## (010)-oriented Zr₂VCN₂ surface in Imm2, 9.0-Å-thick slab
DFT-PBEsol results
surface energy: 1.37 J/m2

## (001)-oriented KMnO₄ surface in Pnma, 11.1-Å-thick slab
LDA+U results
remark: doubtful: it includes the strain energy of another functional's geometry
surface energy: 0.25 J/m2

## (100)-oriented Ta₂Nb surface in I4/mmm, 6.6-Å-thick slab
DFT-PBEsol results
surface energy: 2.94 J/m2

## (100)-oriented barite-type BaCrO₄ surface, 4.5-Å-thick slab
DFT-HSE06 results
surface energy: 0.34 J/m2

## (100)-oriented Fr₂PtH₂ surface in I4/mmm, 6.6-Å-thick slab
DFT-PBEsol results
surface energy: 0.54 J/m2

## MoNi2Al in P4/mmm, (110) surface, 5.7 Å film
MACE-MPA-0 (machine-learned potential) results
surface energy: 2.06 J/m2

## (110)-oriented Sc₃In₂Te₆ surface in C2/m, 11.9-Å-thick slab
DFT-HSE06 results
remark: doubtful: it includes the strain energy of another functional's geometry
surface energy: 0.33 J/m2

## (101̄0)-oriented Ga₃As₂Sb surface in P31m, 18.5-Å-thick slab
rSCAN results
remark: doubtful: it includes the strain energy of another functional's geometry
surface energy: 0.51 J/m2

## (110)-oriented Cs₂Ni₃Te₄ surface in Fmmm, 8.5-Å-thick slab
WC results
remark: doubtful: it includes the strain energy of another functional's geometry
surface energy: 0.62 J/m2

## (010)-oriented Mg₂Pd₃Zn₄ surface in C2/m, 5.9-Å-thick slab
DFT-r2SCAN results
surface energy: 1.30 J/m2

## RhCoNiAl3 in P4mm, (110) surface, 8.2 Å film
MACE-MPA-0 (machine-learned potential) results
surface energy: 1.77 J/m2

## (010)-oriented Mg₃LaY₂Ir₃ surface in Amm2, 18.8-Å-thick slab
DFT-PBEsol results
surface energy: 1.35 J/m2

## (010)-oriented CaCuIn₂ surface in Cmcm, 5.3-Å-thick slab
DFT (LDA) results
surface energy: 0.97 J/m2

## Mg2CdZn2Se5 in Imm2, (100) surface, 6.2 Å film
DFT-r2SCAN results
surface energy: 0.48 J/m2

## (010)-oriented ordered PbS₀.₂Se₀.₆Te₀.₂ surface in Cm, 8.7-Å-thick slab
r²SCAN+SOC results
remark: doubtful: it includes the strain energy of another functional's geometry
surface energy: 0.24 J/m2

## LaSnSe in P4/nmm, (100) surface, 4.2 Å film
DFT-r2SCAN results
surface energy: 0.57 J/m2